Crystal & Space group & Functional & Formation energy [eV/atom] \\
\hline
Na4CoO3 & Cc & PBE & -1.2 \\